{"compound": "BeIn2O4", "space_group": "Fd-3m", "method": "PBE", "net magnetic moment μ [μ_B/atom]": 0.00}
{"compound": "Ta3WC2", "space_group": "P3m1", "method": "r2SCAN", "ΔEf [eV per atom]": -0.53}
{"compound": "InCl", "space_group": "R3", "experiment": "InCl (P213): density 4180 kg/m³, or 4.18 g/cm³ (298 K), cohesive energy 2.95 eV per atom", "method": "r²SCAN+rVV10", "mass density [g/cc]": 4.42, "energy relative to competing phases [meV per atom]": 24, "cohesive energy [eV per atom]": 2.97}
{"compound": "murdochite-type Ni6MnO8", "method": "r²SCAN+U", "volumetric strain ΔV/V0 due to filling with Li [%]": 1.0, "average lithium insertion voltage [V]": 2.67, "avg. E_bind of interstitial Li [eV per atom]": 2.67, "decomposition energy after filling with lithium (negative if stable) [meV per atom]": 11, "V_avg for Li intercalation [V]": 2.67}
{"compound": "LiCo2O3", "space_group": "P-3m1", "method": "r²SCAN+U+rVV10", "mass density [g/cc]": 5.32, "energy relative to competing phases [meV per atom]": 127, "Fermi-level density of states [per eV per atom]": 0.25}
{"compound": "Ba2AuN", "space_group": "Pbcm", "method": "HSE06", "calculated bandgap energy [eV]": 0.00}
{"compound": "Li2BaMgAs2", "space_group": "C2/m", "system": "nonmagnetic calculation", "method": "PBE", "mass density [g/cc]": 3.87, "cohesive energy [eV per atom]": 2.96}
{"compound": "CaSbF7", "space_group": "Imma", "method": "r2SCAN", "ΔEf [eV per atom]": -3.05}